Simulation summary

B11 TiAu, +2.4% [001] uniaxial strain, lateral dimensions fixed; PET-OMat-S (machine-learned potential); lowest zone-centre optic mode frequency (negative when imaginary) 87.27 cm^-1
CaMgTl2Br6 (space group R-3); DFT-PBEsol; electron band mass 0.52 mₑ